First-principles data

formula & symmetry & system & functional & result & experimental value \\
\hline
TaSbRh₆ & P4/mmm, No. 123 & [110] axis strained uniaxially by -3.6% & rMS-RPBEl & computed electronic band gap 0.00 eV & - \\
VPt2S6 & P-3m1 & at 4 GPa & rev-vdW-DF2+SOC & N(E) within ~0.2 eV of E_F 0.297 states/eV per atom; maximum local spin moment 1.237 μ_B; largest magnitude of the atomic orbital moment μ_L 0.027 μ_B & - \\
silicon (Si) & C2/m, No. 12 & biaxially strained by +1.2% in the (010) plane & GFN1-xTB (tight binding) & hole effective mass m_h* harmonically averaged over directions 0.369 mₑ; strain-induced change in total energy 3.012 meV/atom; mean in-plane stress σ_∥ (positive = tensile) 1.725 GPa & unstrained Si (Fd-3m): hole mass = 0.49 m_e (300 K) \\
BaMgNi₅P₂ & P4/mmm, No. 123 & [110] axis strained uniaxially by +0.5% & PBEsol & N(E) within ~0.2 eV of E_F 0.654 states/eV per atom; strain-induced change in total energy 0.003 meV/atom; uniaxial stress (+ tensile, − compressive) 0.086 GPa & - \\
Ga₄Se₃S & P6₃mc, No. 186 & [11̄00] axis strained uniaxially by +1.2% & r2SCAN+D3(BJ) & hole effective mass m_h* harmonically averaged over directions 0.351 mₑ; strain-induced change in total energy 0.972 meV/atom; uniaxial stress (+ tensile, − compressive) 1.183 GPa & - \\
InAl2N2Sb & P3m1 & - & PBEsol & computed electronic band gap 0.00 eV & - \\
Er₂CCl₂ & P3̄m1, No. 164 & - & r2SCAN+D3(BJ) & maximum local spin moment 2.805 μ_B & - \\
Y₂O & P3̄m1, No. 164 & - & r²SCAN & E_form -2.01 eV atom⁻¹ & - \\
Mo₄Fe & I4/m, No. 87 & - & r²SCAN & N(E) within ~0.2 eV of E_F 0.657 states/eV per atom; spin polarization near the Fermi level 18.82 %; maximum local spin moment 2.776 μ_B & - \\
NiGaSi₂O₆ & R3, No. 146 & R3 ordered phase, 46% dissimilar pairs & HSE06 & computed electronic band gap 0.00 eV & - \\
double perovskite La₂NiPtO₆ & - & ferromagnetic configuration & r²SCAN & net magnetization 0.20 μB/atom & - \\
zirconium monosulfide (ZrS) & P4/nmm, No. 129 & [100] axis strained uniaxially by +1% & HSE12s & N(E) within ~0.2 eV of E_F 0.508 states/eV per atom; average Fermi velocity 5.698 10⁵ m/s & - \\